Simulation summary

Task: estimate the optB88-vdW//r2SCAN+rVV10 result for an inhibitor layer of ethanethiol (bound by EtSH → C2H5S* + ½ H2) on clean Ru(0001) (1.57 nm² of surface per supercell) (remark: r2SCAN+rVV10 missed its lab check on layers' densities and losses).
Answer: reaction energy per added molecule (from 4.4 to 5.1 per nm²) -1.60 eV, reaction energy per added molecule (from 5.1 to 5.7 per nm²) -1.49 eV, reaction energy per added molecule (from 5.7 to 6.3 per nm²) -0.90 eV and reaction energy per added molecule (from 6.3 to 7 per nm²) -0.34 eV

Task: estimate the rev-vdW-DF2 result for an ordered monolayer of the amine C8H19N (R-NH2 → RNH2*, R = octyl) on clean Mo(110) (remark: not checked against measurements; a small difference, which magnifies errors).
Answer: reaction energy per added molecule (on going from 3.58 to 4.09 per nm², negative if favourable) -0.9 eV and reaction energy per added molecule (on going from 4.09 to 4.77 per nm², negative if favourable) -1.4 eV